alpha-quartz SiO2 (P3221), C on O's site next to interstitial Li, net spin 2 μB at charge +1 and 1 μB at charge 0, in a metastable form at charge +1 / DD-r2SCAN (remark: the pair isn't bound at some charges; such barriers missed their lab check, and real ones can be far lower) / hole capture barrier E_b (classical, CCD, initial charge state q = 0): 0.86 eV / Marcus-theory energy barrier to hole capture, initial charge 0: 0.67 eV
α-Al2O3 (R-3c, rhombohedral), F substituting for O (F_O), total magnetic moment 0 μB for q = +1 and 1 μB for q = 0 / HISS (remark: one charge is never the lowest (negative U); from an extrapolated curve; such barriers missed their lab check, and real ones can be far lower) / classical e⁻ capture barrier (CCD curve crossing, q_initial = +1): 0.42 eV / activation barrier for capture of an electron at charge +1, Marcus model: 0.43 eV
monoclinic HfO2 (P21/c), W on Hf's site next to interstitial H, net spin 1 μB at charge +2 and 2 μB at charge +1, in a metastable form at charge +1 / HISS (remark: the pair isn't bound at some charges; such barriers missed their lab check, and real ones can be far lower) / classical e⁻ capture barrier (CCD curve crossing, q_initial = +2): 0.76 eV / activation barrier for capture of an electron at charge +2, Marcus model: 0.78 eV
β-Ga2O3 (C2/m, monoclinic), Na substituting for Ga (Na_Ga), 6-coordinate Ga site, mean Ga–O bond length 2.00 Å, spin-only moments 2 μB (charge +2) and 1 μB (charge +1) / r²SCAN (remark: one charge would lose its carrier to a band; the host also self-traps holes; such barriers missed their lab check, and real ones can be far lower) / hole capture barrier E_b (classical, CCD, initial charge state q = +1): 0.23 eV
beta-Si3N4, N monovacancy adjacent to C substituting for N (V_N–C_N), N sites: CN = 3 to Si, d_avg = 1.73 Å, and CN = 3 to Si, d_avg = 1.74 Å, M = 0 μB (q = 0), 1 μB (q = -1) / DD-r2SCAN (remark: one vibration describes it poorly; from an extrapolated curve; such barriers missed their lab check, and real ones can be far lower) / classical e⁻ capture barrier (CCD curve crossing, q_initial = 0): 0.30 eV
monoclinic ZrO2 (P2_1/c, monoclinic), As substituting for O (As_O), O site with Zr coordination number 3 and average bond distance 2.09 Å, supercell moment 0 μB for charge +5, 1 μB for charge +4, metastable atomic arrangement for charge +4 / HISS (remark: it has rearranged away from the named sites; one charge is never the lowest (negative U); from an extrapolated curve; such barriers missed their lab check, and real ones can be far lower) / classical e⁻ capture barrier (CCD curve crossing, q_initial = +5): 0.77 eV
anatase TiO2 (I4_1/amd, tetragonal), vanadium substituting for Ti, total magnetic moment 1 μB for q = +2 and 0 μB for q = +1 / DD-r2SCAN (remark: the same atoms are lower as another defect; such barriers missed their lab check, and real ones can be far lower) / classical e⁻ capture barrier (CCD curve crossing, q_initial = +2): 0.50 eV
diamond cubic Si (Fd-3m, cubic), interstitial O adjacent to interstitial F (O_i–F_i), M_tot = 1 μ_B at q = 0, M_tot = 0 μ_B at q = -1, metastable state at q = -1 / DD-r2SCAN (remark: one charge is never the lowest (negative U); one charge would lose its carrier to a band; such barriers missed their lab check, and real ones can be far lower) / classical e⁻ capture barrier (CCD curve crossing, q_initial = 0): 0.07 eV / activation barrier for capture of an electron at charge 0, Marcus model: 0.06 eV / Marcus-theory energy barrier to hole capture, initial charge -1: 2.07 eV
wurtzite GaN (P63mc), interstitial Fe, net spin 4 μB at charge +2 and 3 μB at charge +1 / HSE (remark: from an extrapolated curve; such barriers missed their lab check, and real ones can be far lower) / hole capture barrier E_b (classical, CCD, initial charge state q = +1): 0.68 eV
4H-SiC, C self-interstitial adjacent to P substituting for C (C_i–P_C), at the k site of the C sublattice, magnetization 0 μB (charge state +3) and 1 μB (charge state +2), metastable geometry in charge state +3 / r²SCAN (remark: it has rearranged away from the named sites; the pair isn't bound at some charges; the carrier changes its orbital on the way; one vibration describes it poorly; one charge would lose its carrier to a band; from an extrapolated curve; such barriers missed their lab check, and real ones can be far lower) / classical e⁻ capture barrier (CCD curve crossing, q_initial = +3): 2.30 eV
tetragonal SrTiO3, Tc substituting for Ti (Tc_Ti), total magnetic moment 2 μB for q = +1 and 3 μB for q = 0 / HSE (remark: the carrier changes its orbital on the way; depends on the cell's size; may include a distortion of the host itself; from an extrapolated curve; such barriers missed their lab check, and real ones can be far lower) / hole capture barrier E_b (classical, CCD, initial charge state q = 0): 0.13 eV
bixbyite In2O3 (Ia-3, cubic), In monovacancy adjacent to F substituting for O (V_In–F_O), 6-coordinate In site, mean In–O bond length 2.19 Å, spin-only moments 1 μB (charge -1) and 0 μB (charge -2) / HSE (remark: one charge is never the lowest (negative U); such barriers missed their lab check, and real ones can be far lower) / classical e⁻ capture barrier (CCD curve crossing, q_initial = -1): 0.01 eV / activation barrier for capture of an electron at charge -1, Marcus model: 0.00 eV